Task: estimate the r2SCAN with semicore states result for an In atom (bonded to 6 O at 2.06 to 2.41 Å) in a-InGaZnO (In:Ga:Zn = 3:1:2) (non-defective cell, melt-quench realization 1) (remark: such values missed their lab check, which had only other elements; a learned potential made the glass).
Answer: quadrupole coupling constant C_Q of ¹¹⁵In 289 MHz

Task: estimate the HSE06 on r2SCAN+rVV10 geometries result for a free-standing (001) film of 6 cation layers cut from monoclinic (P21/c) Hf0.5Zr0.5O2 (Hf and Zr in alternate planes, at +1.5% biaxial strain, bare) (remark: not checked against measurements; the k-mesh can miss a band edge).
Answer: χ (from bulk CBM, face with higher E_vac) 2.94 eV and bulk-referenced electron affinity (lower-vacuum-level side) 2.87 eV

Q: What does harmonic transition-state theory on r2SCAN+rVV10//rev-vdW-DF2 give for the reaction Al(dmap)(CH3)* → Al(CH3)* + dmap* on Al/Ni-terminated NiAl(110) (dmap: 1-dimethylamino-2-propoxide) (remark: the same calculation in rev-vdW-DF2 missed its lab check on barriers; no saddle was found on the path)?
A: The log10 k_fwd (s⁻¹) at 200 °C is 3.5, the log10 k_fwd (s⁻¹) at 300 °C is 5.5, the log10 k_fwd (s⁻¹) at 400 °C is 6.8 and the log10 of the reverse rate constant in s⁻¹ at 300 °C, per site at unit coverages is 10.9.

Q: What does a collision-limit estimate on ωB97M-V//PBE0-D3(BJ) give for the gas-phase reaction TiF3(OH) → TiF3 + OH (remark: not checked against measurements)?
A: The log10 of the upper-bound first-order rate constant (s⁻¹) in the high-pressure limit at 200 °C is -30.4, the log10 of the upper-bound first-order rate constant (s⁻¹) in the high-pressure limit at 300 °C is -22.1 and the log10 of the upper-bound first-order rate constant (s⁻¹) in the high-pressure limit at 400 °C is -16.3.